[HLE17] NaMnSb (P4/nmm): calculated band gap = 1.33 eV
[DFT-HSE06] Li5NCl2 (R-3m): calculated band gap = 3.12 eV
[DFT-PBEsol] RuWO5 (I4mm, No. 107): calculated band gap = 0.00 eV
[DD-RSH-CAM] Cs2CdGeS4 (I-4): calculated band gap = 4.07 eV